[TASK] Ti3Co2Ni (C2/c): density of states within about 0.4 eV of the Fermi level = 0.546 states/eV per atom
[GAM] ordered PtSe1.8Te0.2 (Cm), uniaxial [001] strain of -3.6%, laterally clamped: density of states within about 0.4 eV of the Fermi level = 0.291 states/eV per atom
[vdW-DF2] Mn2Pd5Si (Pbam) (remark: not the ground state): density of states within about 0.4 eV of the Fermi level = 0.511 states/eV per atom, spin polarisation near the Fermi level = -29.39 %, largest spin moment on one atom = 3.937 μB
[MN12-SX] Pt2Al (Pnma), +2.4% (010) biaxial strain: density of states within about 0.4 eV of the Fermi level = 0.265 states/eV per atom
[AM05] Ni2Pd4Cu3In3 (P3m1) (remark: doubtful: the average over energy may be far from the value at the Fermi level itself, and can even change the other way): density of states within about 0.4 eV of the Fermi level = 0.582 states/eV per atom
[TM] LaYScGaC (Pmmm): density of states within about 0.4 eV of the Fermi level = 0.530 states/eV per atom
[PBEsol] Sr2Cu2O5 (Pbam), -3% uniaxial strain along [001]: density of states within about 0.4 eV of the Fermi level = 0.438 states/eV per atom, energy relative to the unstrained cell = 5.558 meV/atom, uniaxial stress, positive in tension = -5.418 GPa
[r2SCAN] Sc4Pd4SnPb (P4/mnc): density of states within about 0.4 eV of the Fermi level = 0.482 states/eV per atom, energy relative to the P4/m order = 0.729 meV/atom
[PBEsol] Ti8Fe6IrPt (I4/mmm), -2% (110) biaxial strain: density of states within about 0.4 eV of the Fermi level = 0.806 states/eV per atom, energy relative to the unstrained cell = 12.62 meV/atom, mean in-plane stress, positive in tension = -7.345 GPa
[rev-vdW-DF2] C14 ZrMn2 (P6_3/mmc), without spin polarization: density of states within about 0.4 eV of the Fermi level = 1.423 states/eV per atom, energy relative to the ferromagnetic start = 2.99 meV per Mn atom
[rVV10] UCo6Ge6 (P6/mmm): density of states within about 0.4 eV of the Fermi level = 0.972 states/eV per atom, spin polarisation near the Fermi level = 22.02 %, largest spin moment on one atom = 1.733 μB
[AM05] Nb2WVSe8 (Cmmm): density of states within about 0.4 eV of the Fermi level = 0.740 states/eV per atom, spin polarisation near the Fermi level = 13.66 %, largest spin moment on one atom = 1.405 μB
[PBEsol] AgNiF4 (P2_1/c), +−+− spin arrangement: density of states within about 0.4 eV of the Fermi level = 0.792 states/eV per atom, largest spin moment on one atom = 1.402 μB, energy relative to the parallel start = 23.93 meV per Ni atom
[MS-B86bl] Mg3HfRh8 (P3m1): density of states within about 0.4 eV of the Fermi level = 0.673 states/eV per atom
[mBEEF] CaTi2O4 (Cmcm): density of states within about 0.4 eV of the Fermi level = 0.418 states/eV per atom
[HSE06] PdPt3Se8 (R-3), +2.4% biaxial strain in the (0001) plane, other dimensions held (remark: doubtful: the cells may differ in a second way, such as a distortion that only some of them made, so their differences needn't come from the stated change): density of states within about 0.4 eV of the Fermi level = 0.437 states/eV per atom, energy relative to the unstrained cell = 10.34 meV/atom, mean in-plane stress, positive in tension = 3.226 GPa